First-principles data

At the r²SCAN+rVV10 level, KBaUS4 in I4mm shows a field gradient Vzz (K) of -0.68 ×10²¹ V/m², a field gradient's asymmetry (K) of 0.00, a quadrupole coupling size (K) of 0.987 MHz, a highest NQR line (K) of 0.493 MHz, a field gradient Vzz (Ba) of -6.11 ×10²¹ V/m² and a field gradient's asymmetry (Ba) of 0.00.
At the HSE06 hybrid DFT level, Rb2FeSnBr6 in Immm shows a calculated band gap of 2.60 eV.
According to r2SCAN meta-GGA, Ba2MgC6O6N6 in R-3 has a shear modulus of 34.6 GPa, a Young's modulus of 89.4 GPa, a Poisson ratio of 0.29, a density of 3.83 g/cm³, a hydrostatic bulk modulus of 64.5 GPa and a universal anisotropy index of 4.3.
At the r²SCAN+rVV10 level, monoclinic PbLiFrS$_2$ in C2/m, No. 12 shows a formation energy of -1.09 eV per atom.
According to r2SCAN meta-GGA, tetragonal Au$_3$Cu in I4/mmm, No. 139 has a calculated band gap with spin-orbit coupling of 0.00 eV. As measured, Au3Cu (ordered L1_2, Pm-3m) has a band gap of 0 eV (metallic, no gap).
At the r2SCAN meta-GGA level, orthorhombic AgCu$_3$Ca$_4$ in Pmm2, No. 25 shows an absorption of a small sphere in water (400 to 700 nm) of 39 μm²/μm³ and an absorption of a small sphere in water (700 to 1350 nm) of 6.1 μm²/μm³.
According to r²SCAN+U, monoclinic MnCa$_2$GeO$_6$ in P2$_1$/c, No. 14 has a gap slope with pressure of 31.5 meV/GPa, a calculated gap slope with log volume of -6.13 eV, a calculated least direct gap slope with log volume of -6.06 eV, a log moment slope with log volume of 0.56 and a hydrostatic bulk modulus of 194 GPa.
According to r2SCAN meta-GGA, monoclinic CsVP$_2$O$_8$ in C2/m, No. 12 has an electron mass (along b) of 0.69 m_e, an electron mass (at 2° from a) of 5.5 m_e and an electron mass (at 2° from the normal to the ab plane) of 35 m_e.
According to r²SCAN+rVV10, SrLaO2I in Cmcm has a gap slope with pressure of -50.9 meV/GPa, a calculated gap slope with log volume of 1.90 eV, a calculated least direct gap slope with log volume of 1.94 eV and a hydrostatic bulk modulus of 37.3 GPa.
According to r²SCAN+rVV10, tetragonal ZnBaSb$_2$ in I4/mmm, No. 139 has a formation energy of -0.75 eV per atom.
At the r2SCAN meta-GGA level, YbPd2SiP in I4mm shows an absorption of a small sphere in water (400 to 700 nm) of 20 μm²/μm³ and an absorption of a small sphere in water (700 to 1350 nm) of 7.8 μm²/μm³.
At the r2SCAN meta-GGA level, monoclinic Hg$_2$Ag$_2$Te$_3$O$_{12}$ in P2$_1$/c, No. 14 shows a hole mass (along b) of 2.8 m_e, a hole mass (at 6° from c) of 11 m_e and a hole mass (at 6° from the normal to the bc plane) of 29 m_e.
At the r2SCAN meta-GGA level, Cs2C2 in P-62m shows a mean electron effective mass of 0.74 electron masses.
At the HSE06 hybrid DFT level, triclinic AuS$_2$O$_6$F$_2$ in P$\bar{1}$, No. 2 shows a sizes of the largest moments within atomic spheres (Au) of 0.59 μB.
At the r2SCAN meta-GGA level, HfTiCo2Ir2Ga2 in P-4m2 shows an electrons per atom (filled shells, Hf 5d) of 3.1, a band centre from the Fermi level (filled shells, Hf 5d) of -3.36 eV, an electrons per atom (filled shells, Ti 3d) of 2.9, a band centre from the Fermi level (filled shells, Ti 3d) of -2.63 eV, an electrons per atom (filled shells, Co 3d) of 7.8 and a band centre from the Fermi level (filled shells, Co 3d) of -2.24 eV.
At the r2SCAN meta-GGA level, ScZr2Ni2 in P4/mbm shows an elastic constant (C11) of 154 GPa, an elastic constant (C12) of 120 GPa, an elastic constant (C13) of 90.0 GPa, an elastic constant (C33) of 180 GPa, an elastic constant (C44) of 38.3 GPa and an elastic constant (C66) of 52.3 GPa.